## D03 Mg3Nd
r2SCAN results
near-Fermi-level density of states (DOS, window half-width ≈ 0.4 eV): 1.478 states/eV per atom
spin polarization ratio near the Fermi energy: 64.31 %
maximum local spin moment: 3.522 Bohr magnetons
experiment: ordered moment = 1.3 μB (DO3, for Nd, 2 K, neutron diffraction)

## tetragonal MgCuCd2Se4 (space group I-42m, #121)
HSE06 results
near-Fermi-level density of states (DOS, window half-width ≈ 0.4 eV): 0.435 states/eV per atom

## trigonal Ta2TiRh9 (space group P-3m1, #164)
LDA results
near-Fermi-level density of states (DOS, window half-width ≈ 0.4 eV): 0.691 states/eV per atom

## rhombohedral GeSi11C2 (space group R3m, #160), -0.8% uniaxial strain along [0001]
GFN1-xTB (tight binding) results
near-Fermi-level density of states (DOS, window half-width ≈ 0.4 eV): 0.119 states/eV per atom